Relaxed structures from a DFT study of the reaction As-Se + HCl → As-Cl + H-Se of one molecule with one As-Se bond in amorphous As2Se3

They can include metastable forms, forms that only their symmetry keeps from distorting, and reference structures, such as a clean host or a free molecule. Many lattices were held, and may come from another functional. Learned potentials proposed many of the starting structures, and made any amorphous part.

A cell of the film with the gas or its products, at a minimum along the reaction's path (42 As, 1 Cl, 1 H and 63 Se atoms), relaxed in r2SCAN+rVV10:
107
Lattice="14.4986 0.0658 0.3982 0.066 14.5726 -0.5141 0.3982 -0.5143 14.3585" pbc="T T T"
Se 4.378 5.626 0.231
As 11.786 3.517 0.356
As 1.111 13.703 0.379
Se 7.622 3.364 0.541
Se 8.532 13.605 0.554
Se 12.395 7.075 0.951
Se 0.315 11.553 1.245
As 8.856 8.578 1.331
Se 3.335 13.971 1.271
As 14.479 5.916 1.371
Se 10.886 1.613 1.537
Se 2.614 3.39 1.548
Se 13.75 3.603 1.745
Se 10.161 10.516 1.716
As 4.843 4.197 2.091
Se 3.71 10.242 2.137
As 6.963 12.873 2.223
As 8.851 2.466 2.477
As 9.676 4.809 2.818
As 3.477 7.874 2.799
Se 6.847 8.52 2.812
Se 1.137 8.393 3.039
Se 11.58 13.262 2.975
Se 5.946 0.466 3.21
As 13.842 12.597 3.624
Se 14.539 6.395 3.738
Se 10.187 7.883 3.758
As 2.217 -0.036 3.869
As 2.085 3.69 3.935
Se 7.572 5.21 3.907
As 5.355 10.352 3.857
Se 3.959 5.182 4.234
Se 8.187 13.021 4.31
Se 13.057 10.567 4.626
Se 11.202 4.505 4.653
As 8.081 7.499 4.685
As 10.898 11.707 4.729
Se 3.599 13.053 4.686
Se 3.363 1.827 4.872
Se 4.418 8.454 5.004
Se 13.637 1.751 5.072
As 11.198 2.145 5.112
As 1.699 11.774 5.429
As 6.564 0.144 5.607
Se 7.791 2.209 5.781
Se 7.608 10.368 6.395
Se 11.148 13.445 6.425
As 1.861 4.415 7.031
Se 2.994 10.649 7.136
Se 0.792 13.347 7.072
Se 11.052 6.843 7.195
As 6.016 11.964 7.189
As 13.712 2.173 7.435
Se 14.203 9.054 7.428
Se 11.329 2.394 7.562
Se 13.995 4.594 7.636
Se 10.686 10.125 7.71
Se 8.19 4.848 7.819
Se 2.518 6.646 7.778
Se 7.653 13.667 7.917
As 8.172 2.446 8.173
As 11.996 12.1 8.224
As 7.823 8.875 8.328
Se 3.919 -0.25 8.368
As 12.14 8.465 8.639
As 2.468 12.555 8.628
Se 2.606 2.915 8.773
As 0.635 7.786 8.847
Se 5.433 8.629 8.764
As 10.268 5.357 8.95
Se 5.994 2.431 9.179
As 5.591 10.897 9.505
H 2.079 5.842 9.551
As 5.852 0.095 9.827
Se 2.255 9.169 10.081
Se 7.899 10.555 10.055
Se 10.817 13.153 10.052
As 0.777 2.647 10.3
Se 9.411 7.066 10.477
Se 13.962 11.184 10.465
Cl 1.291 5.583 10.676
Se 1.381 0.379 10.934
As 12.976 13.293 11.207
Se 4.386 6.079 11.32
Se 8.843 3.843 11.528
As 4.171 13.393 11.619
Se 12.284 5.252 11.8
As 6.196 7.525 12.037
As 2.829 7.762 12.056
Se 8.279 0.354 12.18
As 9.999 5.772 12.427
Se 1.569 3.299 12.52
Se 11.963 8.873 12.547
Se 2.212 12.261 12.632
Se 4.608 9.21 12.791
As 13.879 10.404 12.754
Se 6.091 12.431 12.756
Se 12.89 1.553 12.884
Se 4.511 1.019 12.98
As 13.403 7.01 13.019
As 9.515 2.188 13.137
As 0.726 1.16 13.161
Se 12.792 12.435 13.48
As 6.62 0.106 13.964
Se 6.824 6.202 14.004
Se 7.919 9.43 13.999
As 9.76 10.965 13.971

A cell of the film with the gas or its products, at a minimum along the reaction's path (42 As, 1 Cl, 1 H and 63 Se atoms), relaxed in r2SCAN+rVV10:
107
Lattice="14.4986 0.0658 0.3982 0.066 14.5726 -0.5141 0.3982 -0.5143 14.3585" pbc="T T T"
Se 4.349 5.498 0.145
As 11.743 3.49 0.362
As 1.03 13.805 0.447
Se 7.668 3.241 0.533
Se 8.458 13.593 0.482
Se 12.28 7.051 1.051
Se 3.302 13.98 1.236
Se 0.318 11.609 1.286
As 14.414 5.961 1.364
As 8.838 8.546 1.352
Se 2.581 3.264 1.524
Se 10.947 1.556 1.568
Se 13.732 3.635 1.707
Se 10.005 10.563 1.815
As 4.826 4.066 1.994
Se 3.728 10.313 2.031
As 6.992 12.849 2.223
As 8.89 2.383 2.49
As 3.476 7.964 2.713
As 9.671 4.756 2.812
Se 6.797 8.451 2.76
Se 1.126 8.44 2.951
Se 11.601 13.179 3.125
Se 5.931 0.422 3.208
Se 14.605 6.414 3.727
As 5.409 10.415 3.719
As 13.881 12.565 3.734
Se 10.097 7.853 3.801
As 2.227 -0.113 3.877
As 2.12 3.657 3.914
Se 7.545 5.128 3.875
Se 4.037 5.121 4.096
Se 8.272 13.033 4.269
Se 11.196 4.516 4.659
As 7.975 7.426 4.671
Se 3.656 12.996 4.682
Se 13.174 10.542 4.831
Se 3.325 1.757 4.901
Se 4.385 8.607 4.924
As 10.976 11.612 4.894
Se 13.678 1.742 4.951
As 11.258 2.154 5.117
As 1.748 11.716 5.443
As 6.568 0.066 5.597
Se 7.735 2.159 5.752
Se 7.667 10.358 6.376
Se 11.195 13.375 6.565
As 2.101 4.359 6.893
Se 0.787 13.363 6.975
Se 3.019 6.546 7.128
As 6.041 11.909 7.165
As 13.89 2.244 7.307
Se 11.035 6.778 7.294
Se 2.946 10.658 7.255
Se 14.207 4.641 7.465
Se 11.501 2.417 7.552
Se 8.216 4.739 7.769
Se 10.777 10.095 7.87
Se 7.643 13.631 7.9
Se 14.267 8.558 7.955
As 8.223 2.341 8.116
Se 3.892 -0.191 8.331
As 7.903 8.886 8.328
As 12.132 12.068 8.345
H 2.652 6.71 8.548
As 2.423 12.656 8.617
Se 5.513 8.587 8.745
As 12.009 8.295 8.886
Se 2.821 3.34 8.966
As 10.224 5.248 8.994
Se 6.076 2.382 9.203
As 5.621 10.861 9.486
As 5.826 0.052 9.806
As 0.801 2.926 10.127
Cl 0.82 6.065 10.081
Se 7.929 10.565 10.055
Se 11.03 13.312 10.116
Se 2.517 9.11 10.151
As 14.794 8.373 10.263
Se 9.257 6.923 10.501
Se 13.84 11.077 10.67
Se 1.416 0.68 10.862
Se 4.353 5.955 11.238
As 13.109 13.332 11.392
Se 8.813 3.689 11.53
As 4.034 13.442 11.592
Se 12.17 5.236 11.884
As 6.194 7.36 12.025
As 2.856 7.635 12.078
Se 8.21 0.219 12.162
Se 1.416 3.722 12.351
As 9.858 5.66 12.473
Se 1.957 12.535 12.577
Se 11.708 8.838 12.713
Se 5.899 12.409 12.751
Se 4.476 1.067 12.896
Se 12.939 1.608 12.863
Se 4.644 8.991 12.924
As 13.631 10.352 12.973
As 0.811 1.507 13.078
As 9.512 2.018 13.111
As 13.237 7.011 13.12
Se 12.662 12.464 13.624
As 6.523 0.069 13.931
Se 6.832 6.024 13.974
Se 7.855 9.37 14.002
As 9.69 10.917 13.994

A cell of the film after the reaction (42 As, 1 Cl, 1 H and 63 Se atoms), relaxed in r2SCAN+rVV10:
107
Lattice="14.4986 0.0658 0.3982 0.066 14.5726 -0.5141 0.3982 -0.5143 14.3585" pbc="T T T"
Se 4.383 5.448 0.125
As 11.759 3.491 0.388
Se 7.706 3.205 0.527
Se 8.447 13.602 0.539
As 1.014 13.848 0.491
Se 12.274 7.058 1.043
As 8.743 8.542 1.341
Se 0.308 11.652 1.338
Se 3.291 14.01 1.27
As 14.414 5.985 1.358
Se 2.588 3.24 1.516
Se 10.985 1.551 1.6
Se 13.746 3.659 1.728
Se 9.944 10.524 1.87
As 4.849 4.015 1.98
Se 3.756 10.364 2.01
As 6.956 12.867 2.264
As 8.913 2.369 2.5
As 3.411 8.032 2.682
As 9.675 4.751 2.811
Se 6.727 8.408 2.796
Se 1.062 8.51 2.888
Se 11.542 13.155 3.15
Se 5.921 0.448 3.251
Se 14.606 6.465 3.715
As 5.404 10.409 3.736
Se 10.065 7.83 3.829
As 13.832 12.588 3.776
As 2.211 -0.118 3.915
As 2.124 3.684 3.886
Se 7.535 5.095 3.855
Se 4.06 5.121 4.037
Se 8.221 13.011 4.323
Se 11.178 4.524 4.677
As 7.952 7.385 4.687
Se 3.658 13.004 4.717
Se 13.148 10.54 4.846
Se 13.668 1.742 4.898
Se 3.268 1.776 4.943
Se 4.26 8.651 4.924
As 10.95 11.605 4.947
As 11.251 2.158 5.105
As 1.753 11.716 5.472
As 6.548 0.076 5.644
Se 7.746 2.149 5.786
Se 7.637 10.326 6.427
Se 11.218 13.381 6.596
As 2.058 4.422 6.85
H 4.011 6.362 6.884
Se 0.78 13.367 6.997
Se 2.598 6.749 7.071
As 13.911 2.23 7.25
As 6.021 11.896 7.193
Se 11.003 6.807 7.329
Se 2.925 10.663 7.303
Se 14.182 4.641 7.388
Se 11.529 2.41 7.539
Se 8.215 4.73 7.786
Se 7.631 13.618 7.911
Se 14.215 8.647 7.989
Se 10.741 10.134 7.965
As 8.224 2.335 8.15
Se 3.883 -0.186 8.367
As 7.872 8.89 8.407
As 12.167 12.076 8.373
As 2.405 12.669 8.653
Se 5.482 8.591 8.813
Se 2.795 3.362 8.916
As 11.977 8.312 8.934
As 10.22 5.25 9.014
Se 6.07 2.37 9.225
As 5.58 10.874 9.52
As 5.825 0.042 9.832
Cl 0.789 6.073 10.003
As 0.806 2.978 10.134
Se 7.886 10.589 10.111
Se 11.142 13.424 10.111
Se 2.5 9.098 10.228
As 14.784 8.367 10.295
Se 9.235 6.885 10.552
Se 13.838 11.072 10.716
Se 1.44 0.739 10.87
Se 4.458 5.889 11.156
As 13.182 13.349 11.448
Se 8.852 3.623 11.535
As 4.012 13.454 11.629
Se 12.185 5.233 11.876
As 6.219 7.334 12.046
As 2.88 7.484 12.026
Se 8.207 0.157 12.179
Se 1.422 3.785 12.356
As 9.873 5.597 12.499
Se 1.922 12.584 12.614
Se 11.677 8.844 12.734
Se 5.855 12.398 12.798
Se 4.488 1.08 12.916
Se 12.973 1.626 12.886
Se 4.593 8.87 12.974
As 13.603 10.353 13.016
As 0.847 1.564 13.089
As 9.541 1.943 13.113
As 13.224 7.023 13.111
Se 12.637 12.47 13.656
As 6.521 0.056 13.954
Se 6.871 5.97 13.97
Se 7.815 9.392 14.027
As 9.671 10.926 14.057

A cell of the film after the gas was taken out (42 As and 63 Se atoms), relaxed in r2SCAN+rVV10:
105
Lattice="14.4986 0.0658 0.3982 0.066 14.5726 -0.5141 0.3982 -0.5143 14.3585" pbc="T T T"
Se 4.446 5.503 0.167
As 11.84 3.479 0.398
Se 8.558 13.607 0.516
As 0.985 13.871 0.486
Se 7.744 3.252 0.558
Se 12.467 7.058 0.849
Se 3.259 14.081 1.25
As 14.546 5.931 1.328
As 8.825 8.572 1.327
Se 0.351 11.651 1.322
Se 2.685 3.289 1.526
Se 11.001 1.558 1.589
Se 13.791 3.645 1.795
Se 3.982 10.312 1.804
Se 10.127 10.505 1.786
As 4.923 4.105 2.036
As 7.06 12.869 2.24
As 8.953 2.39 2.523
As 3.48 8.058 2.616
Se 1.127 8.569 2.732
As 9.773 4.748 2.841
Se 6.859 8.463 2.868
Se 11.581 13.186 3.122
Se 5.941 0.42 3.18
Se 0.164 6.486 3.263
As 5.465 10.46 3.681
Se 7.631 5.192 3.841
Se 10.252 7.848 3.777
As 13.86 12.582 3.751
As 2.202 -0.079 3.905
As 2.169 3.693 3.883
Se 4.072 5.159 4.126
Se 8.269 13.092 4.326
Se 11.218 4.488 4.747
As 8.169 7.451 4.711
Se 3.611 12.969 4.66
Se 13.135 10.529 4.776
Se 3.334 1.791 4.913
Se 4.25 8.756 4.864
As 10.941 11.606 4.872
Se 13.604 1.641 5.071
As 11.194 2.128 5.204
As 1.705 11.719 5.472
As 6.524 0.115 5.594
Se 7.638 2.241 5.733
Se 7.62 10.388 6.456
Se 11.153 13.324 6.594
As 1.99 4.437 6.918
Se 2.418 6.783 6.902
Se 0.731 13.409 6.956
As 5.995 11.963 7.172
Se 2.904 10.723 7.314
As 13.787 2.18 7.41
Se 14.094 4.591 7.403
Se 10.953 6.795 7.37
Se 11.398 2.37 7.646
Se 14.075 8.777 7.707
Se 8.046 4.87 7.764
Se 7.564 13.725 7.896
Se 10.73 10.072 8.006
As 8.074 2.475 8.103
Se 3.792 -0.073 8.29
As 12.172 12.004 8.32
As 7.792 8.946 8.441
As 2.362 12.76 8.624
As 0.847 7.211 8.683
Se 5.39 8.685 8.814
As 12.05 8.291 8.938
As 10.043 5.317 9.034
Se 5.91 2.481 9.148
Se 2.666 4.064 9.241
As 5.514 10.969 9.5
As 5.723 0.155 9.766
Se 2.187 8.665 10.07
Se 7.81 10.665 10.125
Se 11.207 13.286 10.124
As 0.737 3.089 10.206
Se 9.138 6.984 10.607
Se 14.119 11.009 10.574
Se 1.567 0.876 10.853
Se 4.824 5.796 10.955
As 13.331 13.207 11.321
Se 8.723 3.721 11.598
As 2.786 6.898 11.645
As 4.064 13.574 11.638
Se 12.114 5.168 11.743
As 6.055 7.522 12.145
Se 8.257 0.235 12.16
Se 1.288 3.886 12.419
As 9.849 5.664 12.502
Se 11.917 8.801 12.578
Se 1.955 12.713 12.588
Se 5.895 12.459 12.768
As 13.364 6.89 12.877
As 13.881 10.247 12.866
Se 4.579 1.174 12.977
Se 13.029 1.517 12.95
Se 3.981 8.476 13.024
As 0.887 1.569 13.09
As 9.554 2.042 13.102
Se 12.849 12.327 13.539
As 6.604 0.095 13.958
Se 6.854 6.178 14.023
Se 7.904 9.437 14.035
As 9.781 10.941 14.012

A cell of the film after the reaction (42 As, 1 Cl, 1 H and 63 Se atoms), relaxed in r2SCAN+rVV10:
107
Lattice="14.4986 0.0658 0.3982 0.066 14.5726 -0.5141 0.3982 -0.5143 14.3585" pbc="T T T"
Se 4.431 5.631 0.187
Se 8.684 13.552 0.414
As 0.63 13.717 0.377
As 11.827 3.517 0.477
Se 7.693 3.291 0.692
Se 12.507 7.096 0.885
As 0.078 5.876 0.962
Se 0.334 11.385 1.1
Se 2.816 14.217 1.208
Se 2.661 3.417 1.437
As 8.897 8.613 1.415
Se 10.994 1.632 1.725
Se 10.295 10.513 1.67
Se 4.101 10.351 1.807
Se 13.783 3.684 1.877
As 4.878 4.207 2.033
As 7.476 12.78 2.348
Se 5.763 14.476 2.343
As 8.964 2.484 2.645
As 3.637 8.105 2.678
Se 1.26 8.556 2.703
H 6.67 1.018 2.883
As 9.797 4.829 2.99
Se 6.98 8.658 3.012
Se 11.865 13.166 3.053
Se 0.241 6.517 3.288
As 14.034 12.245 3.63
As 2.096 3.692 3.798
Se 10.378 7.986 3.849
As 5.487 10.628 3.754
As 2.027 -0.075 3.986
Se 7.685 5.416 3.999
Se 3.967 5.198 4.132
Se 8.767 13.915 4.064
Se 13.073 10.285 4.617
Se 3.599 12.98 4.62
Se 3.369 1.802 4.701
Se 11.285 4.485 4.843
As 8.309 7.649 4.839
As 11.011 11.619 4.754
Se 4.273 8.917 4.939
Se 13.647 1.61 5.005
Cl 6.908 2.53 5.01
As 1.796 11.506 5.326
As 11.269 2.125 5.352
As 7.004 0.471 5.94
Se 11.398 13.264 6.489
Se 7.548 11.031 6.578
Se 0.477 13.169 6.555
As 2.311 4.424 7.065
Se 2.55 6.807 7.068
As 14.096 2.148 7.304
Se 14.425 4.549 7.254
Se 8.828 0.925 7.416
Se 10.995 6.676 7.356
Se 2.786 10.781 7.406
As 5.722 12.227 7.535
Se 8.22 4.649 7.628
Se 11.73 2.348 7.739
Se 14.075 8.671 7.699
Se 10.734 10.023 7.852
Se 5.493 2.482 7.952
Se 3.218 0.106 8.053
As 7.818 9.192 8.235
As 12.191 11.906 8.298
Se 5.475 8.638 8.544
As 1.942 12.855 8.453
As 0.846 7.152 8.738
As 7.714 2.613 8.802
As 12.003 8.25 8.894
As 10.07 5.236 9.05
Se 6.603 13.822 9.198
Se 2.664 4.082 9.471
As 5.368 10.783 9.589
As 4.774 0.925 9.707
Se 11.105 13.147 10.069
Se 2.111 8.666 10.151
Se 7.712 10.639 10.154
As 0.644 3.131 10.259
Se 9.099 6.967 10.521
Se 14.096 10.993 10.523
Se 1.415 0.898 10.905
Se 4.831 5.883 11.017
As 13.226 13.155 11.272
Se 8.736 3.822 11.748
Se 12.078 5.158 11.81
As 2.804 6.965 11.761
As 4.169 13.519 11.787
Se 8.357 0.352 12.203
As 6.095 7.603 12.171
Se 1.185 3.909 12.485
As 9.846 5.827 12.514
Se 11.975 8.744 12.515
Se 1.917 12.757 12.533
As 13.912 10.205 12.815
As 13.41 6.844 12.901
Se 4.034 8.631 13.007
Se 5.943 12.366 12.964
Se 12.979 1.505 13.064
Se 4.683 1.074 13.207
As 0.838 1.579 13.161
As 9.564 2.144 13.258
Se 12.821 12.251 13.498
As 9.855 10.857 13.898
As 6.759 -0.021 14.078
Se 6.85 6.31 14.1
Se 7.948 9.419 14.095

A cell of the film with the gas or its products, at a minimum along the reaction's path (42 As, 1 Cl, 1 H and 63 Se atoms), relaxed in r2SCAN+rVV10:
107
Lattice="14.9012 -0.2211 -0.0206 -0.2177 14.3998 -0.0265 -0.032 -0.0269 14.0221" pbc="T T T"
Se 1.769 11.995 0.18
As 12.585 3.759 0.365
As 6.056 6.046 0.521
As 4.654 1.2 0.656
As 2.178 4.13 0.816
As 1.133 0.563 1.16
As 9.765 5.485 1.333
Se 1.48 6.406 1.373
Se 13.626 11.817 1.822
Se 6.321 10.757 1.949
Se 0.639 2.823 2.095
Se 4.205 3.714 2.179
Se 8.431 2.708 2.443
Se 9.627 7.669 2.37
As 3.97 10.413 2.397
As 8.707 12.648 2.44
Se 10.843 13.873 2.645
Se 12.859 8.692 2.713
Se 3.588 0.044 2.767
As 7.283 7.502 2.857
As -0.034 10.204 2.852
As 6.774 1.071 3.003
As 10.672 2.801 3.432
As 13.413 6.46 3.429
Se 4.141 8.236 3.443
Se 0.915 6.774 3.629
Se 9.322 10.729 3.821
As 3.455 2.131 3.919
As 7.119 9.757 3.985
Se 7.462 13.661 4.225
Se 14.857 0.119 4.333
Se 13.654 3.485 4.542
Se 3.694 11.442 4.568
Se 10.889 0.71 4.664
As 7.373 5.914 4.844
Se 5.663 2.003 4.936
As 13.178 12.638 4.884
Se -0.009 11.171 5.094
Se 10.18 4.339 5.208
Se 5.092 6.145 5.57
As 4.176 9.329 5.652
Se 13.029 6.761 5.794
As 13.872 1.556 5.957
Se 8.593 7.572 6.174
As 12.38 4.523 6.286
Se 1.919 8.977 6.44
Se 11.58 9.838 6.56
As 8.593 1.097 7.039
Se 1.165 2.332 6.957
As 5.01 4.154 7.032
Se 2.238 13.434 7.01
Se 2.06 5.473 7.183
Se 13.008 13.223 7.234
Se 7.398 3.966 7.397
Se 5.658 11.922 7.43
Se 9.156 13.213 7.452
As 7.07 7.965 8.008
As 13.22 10.903 7.963
Se 10.387 2.278 8.201
As 2.338 7.604 8.384
As 0.537 4.109 8.46
Se 8.272 9.972 8.58
As 10.549 9.152 8.659
As 3.886 12.864 8.675
As 1.208 0.068 8.811
Se 6.922 0.884 8.79
As 7.326 12.952 8.956
Se 4.736 5.019 9.261
Se 0.13 7.875 9.268
As 2.677 10.868 9.524
Se 3.057 1.425 9.679
Se 11.504 11.102 9.724
As 7.049 4.557 9.763
Cl 11.96 5.969 9.944
Se 8.02 6.763 9.868
As 10.202 0.959 10.233
Se 0.884 12.294 10.267
Se 1.619 3.112 10.422
As 12.787 2.777 10.625
Se 12.49 0.343 10.683
H 12.818 6.204 10.887
As 10.477 3.132 11.486
As 1.005 8.63 11.463
Se 4.122 10.841 11.493
As 4.572 7.407 11.708
Se 12.677 9.149 11.826
As 6.472 -0.114 12.016
Se 2.285 6.682 12.01
As 9.25 12.349 12.013
Se 9.398 9.088 12.118
Se 5.114 5.161 12.375
As 3.013 12.848 12.359
Se 5.856 2.074 12.461
Se 14.067 3.534 12.519
Se 7.769 10.609 12.792
Se 14.175 7.589 12.885
Se 8.567 -0.137 13.208
Se 2.559 1.32 13.424
Se 14.183 0.023 13.508
Se 8.151 5.587 13.547
As 14.303 12.052 13.493
Se 10.835 2.234 13.681
As 11.181 9.607 13.683
Se 10.969 12.042 13.71
Se 11.547 5.896 13.832
Se 5.362 8.272 13.83
Se 4.994 13.147 13.878

A cell of the film with the gas or its products, at a minimum along the reaction's path (42 As, 1 Cl, 1 H and 63 Se atoms), relaxed in r2SCAN+rVV10:
107
Lattice="14.9012 -0.2211 -0.0206 -0.2177 14.3998 -0.0265 -0.032 -0.0269 14.0221" pbc="T T T"
As 11.087 9.747 0.139
Se 1.806 12.026 0.225
As 5.749 6.124 0.45
As 12.417 3.541 0.539
As 4.699 1.233 0.722
As 2.161 4.184 0.925
As 1.174 0.571 1.059
As 9.456 5.333 1.222
Se 1.364 6.445 1.456
Se 13.634 11.905 1.774
Se 6.428 10.678 1.863
Se 0.64 2.787 2.123
Se 4.201 3.761 2.279
Se 9.605 7.497 2.311
Se 8.433 2.46 2.385
As 4.066 10.462 2.395
As 8.789 12.603 2.455
Se 10.918 13.834 2.706
Se 3.52 0.056 2.789
As -0.091 10.255 2.832
As 7.271 7.483 2.887
As 6.749 0.915 3.058
Se 12.711 8.914 3.1
Se 4.154 8.285 3.447
As 10.608 2.708 3.484
As 13.305 6.58 3.501
Se 0.806 6.906 3.697
Se 9.425 10.656 3.784
As 7.197 9.755 3.948
As 3.475 2.116 3.98
Se 14.816 0.143 4.242
Se 7.515 13.521 4.263
Se 13.609 3.509 4.488
Se 3.916 11.513 4.573
Se 10.902 0.641 4.734
As 7.415 5.981 4.926
As 13.267 12.64 4.945
Se 5.702 1.933 4.976
Se 0.249 11.338 4.972
Se 10.081 4.257 5.233
As 4.3 9.376 5.648
Se 5.176 6.268 5.726
As 13.868 1.564 5.891
Se 12.853 6.717 5.863
Se 8.797 7.56 6.221
As 12.305 4.431 6.268
Se 2.021 9.09 6.43
Se 11.971 9.888 6.589
Se 1.195 2.326 6.839
Se 2.45 13.482 7.034
As 8.594 0.951 7.146
As 5.028 4.21 7.076
Se 2.081 5.475 7.06
Se 13.256 13.236 7.302
Se 9.18 13.077 7.501
Se 7.391 3.962 7.568
Se 5.73 11.785 7.598
As 13.703 10.902 7.943
As 7.32 8.201 7.999
Se 10.439 2.163 8.083
As 0.505 4.112 8.297
As 2.26 7.582 8.302
As 1.328 0.157 8.738
As 11.048 9.093 8.674
Se 8.757 9.998 8.72
As 3.965 12.815 8.787
Se -0.064 7.797 8.888
Se 7.048 0.756 9.024
As 7.424 12.81 9.089
Cl 11.088 5.678 9.154
Se 4.66 5.071 9.293
H 9.859 6.155 9.414
Se 3.096 1.62 9.632
As 2.644 10.879 9.602
As 6.95 4.638 9.869
Se 12.264 10.773 9.904
Se 13.286 1.25 10.039
Se 7.91 6.89 9.974
As 10.891 0.92 10.105
Se 1.552 3.237 10.331
Se 0.929 12.422 10.284
As 13.002 3.538 10.831
As 0.407 8.73 11.092
As 10.596 3.011 11.488
Se 4.107 10.831 11.565
As 4.087 7.507 11.732
Se 13.26 7.522 11.834
As 9.37 12.048 11.772
As 6.477 -0.058 12.027
Se 1.744 6.946 12.043
Se 10.025 8.78 12.207
Se 4.637 5.243 12.418
As 3.058 12.883 12.429
Se 8.158 10.13 12.67
Se 6.284 2.131 12.805
Se 14.141 3.564 12.929
Se 8.416 13.917 12.978
Se 14.262 -0.021 13.359
Se 2.642 1.419 13.399
Se 7.852 5.658 13.447
As 14.348 12.008 13.448
Se 11.181 12.089 13.406
Se 10.973 1.869 13.548
Se 11.287 5.519 13.747
Se 5.039 8.361 13.796
Se 13.214 8.575 13.942
Se 5.029 13.199 13.933

A cell of the film after the reaction (42 As, 1 Cl, 1 H and 63 Se atoms), relaxed in r2SCAN+rVV10:
107
Lattice="14.9012 -0.2211 -0.0206 -0.2177 14.3998 -0.0265 -0.032 -0.0269 14.0221" pbc="T T T"
H 13.912 7.384 0.153
Se 1.599 12.1 0.258
As 5.889 6.112 0.407
As 4.582 1.227 0.487
As 12.48 3.531 0.481
As 10.63 10.222 0.478
As 2.135 4.178 0.772
As 1.064 0.603 1.105
As 9.617 5.396 1.244
Se 1.368 6.449 1.297
Se 6.389 10.671 1.77
Se 13.41 11.815 1.793
Se 0.624 2.872 2.089
Se 4.173 3.803 2.122
As 4.02 10.372 2.222
Se 9.662 7.534 2.376
As 8.616 12.733 2.426
Se 8.377 2.715 2.515
Se 3.515 0.112 2.629
Se 10.752 13.951 2.637
As 14.647 9.908 2.68
As 7.296 7.502 2.849
As 6.683 1.08 2.991
Se 12.586 8.722 2.974
Se 4.147 8.199 3.278
As 13.271 6.446 3.43
As 10.622 2.753 3.514
Se 0.779 6.842 3.546
As 3.371 2.199 3.798
Se 9.308 10.804 3.76
As 7.126 9.786 3.886
Se 14.731 0.037 4.179
Se 7.332 13.655 4.225
Se 3.811 11.437 4.386
Se 13.666 3.407 4.583
Se 10.839 0.661 4.749
As 13.16 12.531 4.849
Se 5.542 1.999 4.899
As 7.47 6.046 4.913
Se 0.074 11.159 4.903
Se 10.203 4.38 5.221
As 4.322 9.327 5.46
Se 5.166 6.165 5.554
Se 13.056 6.649 5.819
As 13.893 1.418 5.919
Se 8.659 7.792 6.17
As 12.387 4.425 6.325
Se 2.078 8.984 6.272
Se 11.814 9.738 6.506
Se 1.273 2.108 6.761
Se 2.234 5.285 6.849
As 8.562 0.874 6.998
As 5.061 4.181 7.024
Se 2.385 13.202 6.974
Se 13.151 13.062 7.23
Se 7.454 3.862 7.358
Se 9.133 12.995 7.397
As 13.662 10.699 7.736
Se 5.65 11.42 7.654
Se 10.357 2.14 8.029
As 2.417 7.422 8.068
As 0.672 3.973 8.167
As 7.411 8.036 8.239
Se 0.098 7.495 8.561
As 11.048 8.83 8.604
As 1.047 14.351 8.602
Se 6.802 0.613 8.687
As 3.852 12.506 8.757
As 7.34 12.729 8.94
Se 8.842 9.837 8.978
Se 4.9 5.13 9.231
Se 3.083 1.311 9.574
As 2.449 10.634 9.623
As 7.177 4.471 9.697
Se 8.404 6.549 9.843
Se 12.439 10.393 9.819
Se 13.278 1.135 9.973
As 10.859 0.954 10.064
Se 1.688 3.079 10.212
Se 0.751 12.222 10.194
As 13.086 3.445 10.689
As 0.233 8.216 10.894
Cl 13.285 6.741 11.099
As 10.654 3.111 11.344
As 6.164 -0.044 11.643
Se 3.82 10.688 11.641
As 4.069 7.401 11.677
As 9.22 12.465 11.732
Se 1.759 6.57 11.864
Se 5.623 2.138 12.215
Se 4.798 5.214 12.374
As 2.839 12.816 12.372
Se 8.384 0.134 12.494
Se 7.51 11.029 12.62
Se 14.172 3.502 12.825
Se 11.907 9.033 12.859
Se 8.942 9.23 12.963
Se 2.45 1.366 13.336
Se 8.023 5.679 13.435
Se 14.074 0.063 13.453
Se 10.885 2.034 13.467
As 14.145 12.112 13.493
Se 5.039 8.308 13.72
Se 14.108 8.752 13.722
Se 10.721 12.481 13.654
Se 4.899 13.204 13.738
Se 11.528 5.661 13.863
